* Ba₃ZrSn₂O₉ (space group P3̄m1, No. 164): DFT (PBE) elastic constant C33 256.3 GPa, elastic constant C44 89.10 GPa
* In2GaAs2Sb (space group P-3m1): DFT (PBE) elastic constant C33 77.40 GPa, elastic constant C44 29.99 GPa, Poisson's ratio (Hill average) 0.351, longitudinal speed of sound in a polycrystal 3.529 km/s, transverse speed of sound in a polycrystal 1.689 km/s, elastic Debye temperature 196.0 K
* stannite Cu2ZnGeS4 (space group I-42m), on the lattice of Cu2ZnSnS4: DFT (PBEsol) elastic constant C33 91.71 GPa, elastic constant C44 47.98 GPa
* Mg₂HfSiO₆ (space group R3, No. 146): DFT (PBE) elastic constant C33 225.0 GPa, elastic constant C44 74.67 GPa, Poisson's ratio (Hill average) 0.257, longitudinal speed of sound in a polycrystal 6.896 km/s, transverse speed of sound in a polycrystal 3.944 km/s, elastic Debye temperature 600.1 K